Calculated properties

Task: estimate the DD-RSH-CAM with spin-orbit coupling result for melilite-type Ca₂ZnSi₂O₇.
Answer: calculated excess of the least direct gap over the band gap by DD-RSH-CAM 0.41 eV

Task: estimate the phonons alone in PBEsol, at 300 K result for Rh1 Sn1 Y1 [P-62m, no. 189].
Answer: mean free path of electrons at 300 K 4.8 nm

Task: estimate the r2SCAN result for Cu1 Ga2 Li1 S4 [I-4, no. 82].
Answer: volume 19 Å³/atom

Task: estimate the r2SCAN result for Bi1 Cr1 O6 Te1 [P-31c, no. 163].
Answer: shear modulus 71 GPa and Young's modulus 185 GPa

Q: What does HSE06 give for Dy2 O11 Te4 [C2/c, no. 15] (remark: 4f moments left out)?
A: The net moment is 0.0 μB/atom.

Task: estimate the r2SCAN result for Y3Ni2Cu9 [Immm].
Answer: shear modulus 40 GPa and Young's modulus 108 GPa

Task: estimate the r2SCAN result for calcium indate [Pnma, no. 62].
Answer: static permittivity 19

Task: estimate the HSE06, with r²SCAN's spin-orbit correction result for Cu3 Hg1 I3 [C2/m, no. 12].
Answer: calculated band gap in the photodiode 2.70 eV